Simulation summary

## BeZnS<sub>2</sub> [P-4m2, no. 115]
PET-OMat-S (machine-learned potential) results
formation energy per atom: -0.92 eV per atom

## CrGa [Cmcm, no. 63]
PET-OMat-S (machine-learned potential) results
remark: doubtful: it relaxed to a cell whose proportions differ from the given one's by over 8%
formation energy per atom: 0.16 eV per atom